When rhombohedral Co8NbTa2Ti in R3m, rhombohedral is calculated with DFT (LDA), the density of electronic states g(E) within roughly 0.4 eV on either side of the Fermi level is 1.422 states/eV per atom and the largest atomic spin magnetic moment is 0.008 μB.
When monoclinic ordered Ta0.5Nb0.5WSe4 in Pm, monoclinic is calculated with WC, the density of electronic states g(E) within roughly 0.4 eV on either side of the Fermi level is 0.595 states/eV per atom.
We ran DFT-PBEsol on orthorhombic VNb2WO8 in Pmmm, orthorhombic and found that its density of electronic states g(E) within roughly 0.4 eV on either side of the Fermi level is 0.504 states/eV per atom, its electron spin polarization in an energy window around EF is 33.10 % and its largest atomic spin magnetic moment is 1.334 μB.
When trigonal Al10WNb in P312, trigonal (+3% biaxial strain parallel to (0001)) is calculated with DFT-PBE, the density of electronic states g(E) within roughly 0.4 eV on either side of the Fermi level is 0.322 states/eV per atom, the E(ε) − E(0) is 19.42 meV/atom and the mean in-plane stress σ∥ (positive = tensile) is 6.091 GPa.
When orthorhombic CoMnP in Pnma, orthorhombic is calculated with PW91, the density of electronic states g(E) within roughly 0.4 eV on either side of the Fermi level is 0.528 states/eV per atom, the electron spin polarization in an energy window around EF is -13.91 % and the largest atomic spin magnetic moment is 2.511 μB.
We ran DFT-PBEsol on orthorhombic IrPdSi2 in Pmm2, orthorhombic (in the unit cell of PdNiSi2) (remark: doubtful: the average over energy may be far from the value at the Fermi level itself, and can even change the other way) and found that its density of electronic states g(E) within roughly 0.4 eV on either side of the Fermi level is 0.344 states/eV per atom.
When TaMo3S8 in P-6m2 (-1% biaxial strain in the (0001) plane) is calculated with GFN1-xTB (tight binding) (remark: doubtful: it relaxed to a cell whose proportions differ from the given one's by over 8%), the density of electronic states g(E) within roughly 0.4 eV on either side of the Fermi level is 0.211 states/eV per atom, the E(ε) − E(0) is 2.025 meV/atom and the mean in-plane stress σ∥ (positive = tensile) is -1.964 GPa.
We ran DFT-PBEsol on rhombohedral SnFe6LiGe3 in R3m, rhombohedral (-2.4% (0001) biaxial strain, out-of-plane dimension fixed) (remark: doubtful) and found that its density of electronic states g(E) within roughly 0.4 eV on either side of the Fermi level is 0.737 states/eV per atom and its largest atomic spin magnetic moment is 1.600 μB.